MeCp-precovered Rh(111) (1.9 ligands/nm²) with adsorbed C2H5, 1.57 nm² cell | rev-vdW-DF2 | shortest bond from adsorbate C to surface Rh 2.10 Å | longest C-H bond length within the adsorbate 1.11 Å | C-C bond length within the adsorbate 1.52 Å